Al3BP3As (Pmm2), -0.75% biaxial strain in the (001) plane
functional: mBEEF
E_strain: 1.163 meV atom⁻¹
avg. in-plane stress (+ = tension): -1.292 GPa

tetragonal Ru5PdSi4 (P4/mmm)
functional: GGA-PBEsol
remark: without LO-TO splitting
maximum zone-center phonon frequency (no LO-TO splitting): 460 1/cm